Computed values

crystal & symmetry & case & functional & distance from the Li atom to its nearest neighbour, S (charge -1) [Å] & displacement of the Li atom from the lattice site (charge -1) [Å] \\
\hline
Ge4Se3S & P-1 & Li on Ge's site, an ordered alloy, on the 2i site with 1 S + 2 Se neighbours at a mean 2.53 Å & HSE & 2.39 & 0.26 \\